DFT results

Formula; Symmetry; Theory; R(450 nm) [%]; R(550 nm) [%]; R(633 nm) [%]; R(650 nm) [%]
RbInTe; Cmcm; r2SCAN+rVV10; 29; 22; 19; 21
hexagonal Mg2NiSn; P63/mmc, hexagonal; r2SCAN; 62; 55; 57; 57
cubic MnNiCuGa; F-43m, cubic; r2SCAN; 42; 42; 48; 51
tetragonal Y5Ag4Ga; P4/mmm, tetragonal; r2SCAN; 39; 48; 52; 53
tetragonal Ca2AgAu3Zn4; P-4m2, tetragonal; r2SCAN; 72; 74; 80; 80
tetragonal SrMg9Pd2; I41/amd, tetragonal; r2SCAN; 67; 73; 77; 78
rhombohedral CuAsBr; R-3m, rhombohedral; r2SCAN+rVV10; 27; 28; 28; 29
orthorhombic Nb12RuAu3; Pmmm, orthorhombic; r2SCAN; 66; 66; 67; 67
tetragonal Pd5AuAl; P4/mmm, tetragonal; r2SCAN; 52; 56; 59; 60
orthorhombic CaCu3Al2; Cmcm, orthorhombic; r2SCAN; 54; 60; 63; 62
tetragonal ScVGe; P4/nmm, tetragonal; r2SCAN; 56; 52; 51; 50
CeCo4B4; P42/nmc; r2SCAN; 53; 56; 57; 58
orthorhombic LaPd2Si; Cmcm, orthorhombic; r2SCAN; 40; 43; 53; 53
MnRh5Ir2; I4/mmm; r2SCAN; 71; 76; 76; 76
orthorhombic TaW; Cmme, orthorhombic; r2SCAN; 52; 54; 57; 58
tetragonal Cu2MgMnS4; I-42m, tetragonal; r2SCAN; 22; 11; 5; 4
tetragonal ZrNiPd2; P4/mmm, tetragonal; r2SCAN; 59; 64; 66; 65
hexagonal LaSc2Cu9; P63/mmc, hexagonal; r2SCAN; 43; 55; 65; 67
monoclinic SrCaY2Te4; P2/m, monoclinic; r2SCAN+rVV10; 20; 12; 10; 10
tetragonal AgGaAl; I4mm, tetragonal; r2SCAN; 84; 81; 80; 80
hexagonal Zr3PdAl3Si2; P-62m, hexagonal; r2SCAN; 46; 51; 54; 54
monoclinic AgTa4Se6S2; C2/m, monoclinic; r2SCAN+rVV10; 32; 31; 29; 29
hexagonal ZrRuGa; P-62m, hexagonal; r2SCAN; 51; 49; 45; 44
monoclinic Ba5Au2O2; C2/m, monoclinic; r2SCAN+rVV10; 7; 36; 48; 48